Calculated properties

Crystal; Symmetry; Case; Theory; Remark; Compression modulus [GPa]; measured
Ba3SrCa4Si4; Pm; -; PET-OMat-S (machine-learned potential); -; 32; -
CdSiSr2; Amm2; -; PET-OMAD-S (machine-learned potential); -; 32; -
AlCoFeGaIr2Mn2; Pmm2; 1 + 1 superlattice; PET-OMat-S (machine-learned potential); -; 186; -
PdPtV6; Pm-3; 1 + 1 superlattice; GGA-PBEsol; -; 228; -
S4VZn2; I-4; -; SevenNet-l3i5 (machine-learned potential); -; 38; -
AgAlGaHgO4; P3m1; 1 + 1 superlattice; SevenNet-l3i5 (machine-learned potential); -; 129; -
zinc-blende SiGe; F-43m; -; WC; -; 82; -
ordered PbSe0.5S0.5; P4/mmm; 3 + 3 superlattice; DFT-LDA; -; 62; -
ordered FeCo2Al0.5Ga0.5; P4/nmm; 2 + 2 superlattice; MACE-MPA-0 (machine-learned potential); -; 214; -
Al4CoNiPt2; Pmmm; -; MACE-MPA-0 (machine-learned potential); doubtful: it relaxed to a cell whose proportions differ from the given one's by over 8%; 193; -
ordered Hf0.5Zr0.5Ge2; Amm2; 1 + 1 superlattice; PET-MAD-S 1.6 (machine-learned potential); -; 103; -
AsPS4Sc6; Pmmn; 2 + 2 superlattice; PET-OMat-S (machine-learned potential); -; 94; -
Ir2NiPt; I-4m2; -; PET-OMat-S (machine-learned potential); -; 271; -
CoNi3S2Se2; P-42m; 2 + 2 superlattice; GGA-PBEsol; -; 53; -
AgCuMg4Ru2; P4/mmm; 1 + 1 superlattice; HSE; -; 102; -
AgAuIn4; P4/mbm; 2 + 2 superlattice; PET-MAD-S 1.6 (machine-learned potential); -; 56; -
Li2LaYCu4P4; P-3m1; 1 + 1 superlattice; PET-MAD-S 1.6 (machine-learned potential); -; 90; -
rock-salt indium monoarsenide; Fm-3m; -; r²SCAN; -; 72; bulk modulus 40.6 GPa (rock-salt, high-pressure phase, extrapolated to zero pressure, EDXD)
BaPRb; F-43m; -; AFQMC; -; 21; -
NiRhY2; Pmmn; 2 + 2 superlattice; GGA-PBEsol; -; 90; -
Co2AgSn; P4/mmm; -; MACE-MPA-0 (machine-learned potential); -; 109; -
Ta2TiW; P4/mmm; -; PET-OMat-S (machine-learned potential); -; 171; -
CoPd6Zn; P-3m1; 2 + 2 superlattice; SevenNet-l3i5 (machine-learned potential); -; 173; -
Ir2Rh2TaTiZn2; P-4m2; 1 + 1 superlattice; PET-OMat-S (machine-learned potential); -; 214; -
Al4IrLu2Ni; C2/m; 2 + 2 superlattice; MACE-MPA-0 (machine-learned potential); -; 105; -
AgCuMgSnTe4; P2; 2 + 2 superlattice; PET-MAD-S 1.6 (machine-learned potential); -; 43; -
LaPtCuZn2; P4/nmm; -; PET-OMAD-S (machine-learned potential); doubtful: it relaxed to a cell whose proportions differ from the given one's by over 8%; 90; -
rock-salt ZrC; Fm-3m; -; PET-OMAD-S (machine-learned potential); -; 230; bulk modulus 220 GPa (single crystal, 298 K)
CuLaSi; P6_3/mmc; -; r²SCAN; -; 87; -
ordered Sr0.5Ca0.5O; R-3m; 1 + 1 superlattice; GGA-PBEsol; -; 103; -
Ca2Cu2LaScSe6; Pm; 1 + 1 superlattice; PET-OMat-S (machine-learned potential); -; 48; -
NaLiB2C2; P-6m2; 2 + 2 superlattice; GGA-PBEsol; -; 148; -